Computed values

formula & symmetry & case & method & remark & result \\
\hline
monoclinic BiScCl6 & C2, monoclinic & - & r2SCAN meta-GGA & - & enthalpy of formation -1.80 eV/atom \\
cubic Ba2ZnTaO6 & Fm-3m, cubic & (110) face & r2SCAN+rVV10 & - & E_surf 1.13 J m⁻² \\
Sc2O2S & P-3m1 & - & r2SCAN meta-GGA & - & density 3.78 g cm⁻³; energy above the lowest-energy combination of other phases 7 meV per atom; cohesive energy 6.67 eV/atom \\
Zr7Al4C10 & P-3m1 & spin-orbit: if heavy & phonons alone in r2SCAN, at 300 K & - & phonon contribution to the electrical resistivity at room temperature 34.84 μΩ-cm; electron mean free path λ at room temperature (r2SCAN, with any SOC correction) 13.7 nm \\
hexagonal NaSnP & P63mc, hexagonal & (0001) face & r2SCAN+rVV10 & - & E_surf 0.54 J m⁻² \\
triclinic ordered Mg0.375Cd0.625Se2 & P1, triclinic & temperature: 300 & Boltzmann equation in PET-MAD, on a structure that the potential relaxed and DFT didn't & - & κC/(κP + κC) at room temperature (phonon BTE, ML potential) 18.34 %; fractional four-phonon scattering rate Γ4/Γ_tot of heat-carrying phonons at room temperature from the Boltzmann transport equation (BTE) using an ML interatomic potential 5.6 %; MFP below which phonons contribute 50% of κ_lat at room temperature (ML potential, BTE) 34.2 nm; aa component of the lattice thermal conductivity tensor at room temperature (phonon Boltzmann equation, ML interatomic potential) 1.27 W/(m K); κL along b at room temperature (BTE, MLIP) 1.36 W/(m K); κph ∥ c (300 K, BTE, ML potential) 1.28 W/(m K) \\
orthorhombic Pt2GeTe & Pmc21, orthorhombic & - & r2SCAN+rVV10 & - & net magnetic moment μ 0.00 μB per atom \\
rhombohedral UWO6 & R-3, rhombohedral & - & r2SCAN+U & - & volume per atom 14.9 Å^3/atom \\
chalcopyrite BeCN2 & - & - & r2SCAN+rVV10 & - & volume per atom 6.1 Å^3/atom \\
orthorhombic Na2VO3 & Cmc21, orthorhombic & temperature: 300 & Boltzmann equation in r2SCAN+U & without scattering by spins & directionally averaged κL at room temperature (BTE, r2SCAN+U) 3.38 W/(m K); r2SCAN+U phonon thermal conductivity at room temperature in the direction of poorest heat conduction 2.68 W/(m K); κ_lat anisotropy (most conductive over least conductive direction) at room temperature calculated with r2SCAN+U 1.7 \\
cubic CuGaAl & F-43m, cubic & - & r2SCAN meta-GGA & - & enthalpy of formation -0.17 eV/atom \\
tetragonal Li5AuTa2Te8 & P-42m, tetragonal & - & r2SCAN meta-GGA & - & density 4.75 g cm⁻³; energy above the lowest-energy combination of other phases 29 meV per atom; cohesive energy 3.55 eV/atom \\
tetragonal Li2La2Pr4Ga & I4/mmm, tetragonal & - & DFT (PBEsol) & - & enthalpy of formation -0.09 eV/atom \\
cubic ScTa3C4 & Pm-3m, cubic & - & r2SCAN meta-GGA & - & ratio of the second-largest to the largest principal plasma energy 1; solar-weighted absorptance of a planar surface 44 %; visible light transmission (VLT) at 10 nm film thickness 48 %; plasmonic figure of merit −ε′/ε″ at 633 nm 0.00; reflectance at 633 nm 32 %; ΔR between polarizations at 633 nm 0 points \\
TiNb6Al & R-3m & (11-20) surface & DFT (PBEsol) & - & E_surf 2.22 J m⁻² \\
monoclinic B7O6N3 & Cm, monoclinic & - & r2SCAN+rVV10 & - & K0 90 GPa \\
rhombohedral Mg2Mn3O8 & R-3m, rhombohedral & temperature: 300 & Boltzmann equation in r2SCAN & - & ⟨Γ/ω⟩ (phonon BTE, r2SCAN, 300 K) 0.96 %; wave-like tunneling fraction of the lattice thermal conductivity at room temperature from the Boltzmann transport equation with r2SCAN 1.79 % \\
orthorhombic NdCrGeO5 & Pbam, orthorhombic & (201) face & r2SCAN meta-GGA & 4f levels left out & IP 4.76 eV \\
rhombohedral ordered Hg0.5Cd0.5Br2 & R-3m, rhombohedral & - & an optimally tuned hybrid with spin-orbit coupling & - & calculated Eg 3.78 eV \\
tetragonal AlTa2O6 & P42/mnm, tetragonal & - & r2SCAN meta-GGA & - & density 8.37 g cm⁻³; energy above the lowest-energy combination of other phases 33 meV per atom; cohesive energy 7.10 eV/atom \\
orthorhombic Y2S3 & Pbcn, orthorhombic & - & r2SCAN+rVV10 & - & shear modulus μ 29 GPa; elastic modulus 77 GPa \\
tetragonal Ba4Al6WO16 & I-4m2, tetragonal & temperature: 300 & Boltzmann equation in PET-MAD, on a structure that the potential relaxed and DFT didn't & - & mean lattice thermal conductivity κL at room temperature (BTE, machine learning potential) 1.95 W/(m K); largest eigenvalue of the κl tensor at room temperature (MLIP + BTE) 1.98 W/(m K); lattice contribution to the thermal conductivity at room temperature, minimized over direction (Boltzmann equation, ML interatomic potential) 1.90 W/(m K); MLIP-based Boltzmann-transport lattice thermal conductivity anisotropy (highest/lowest direction) at room temperature 1.04; mean phonon thermal conductivity κph at room temperature for isotopically pure material (Boltzmann transport, machine-learned force field) 1.96 W/(m K); average phonon linewidth-to-frequency ratio at room temperature from the Boltzmann transport equation with a machine-learned interatomic potential 7.71 % \\
rhombohedral CuZnS2 & R3m, rhombohedral & compare: mixture & RPBE & - & V_RPBE 19.65 Å^3/atom; RPBE formation energy -0.424 eV/atom \\
orthorhombic Ag4Bi3 & Immm, orthorhombic & - & vdW-DF3-opt2 & - & net magnetic moment μ 0.00 μB per atom \\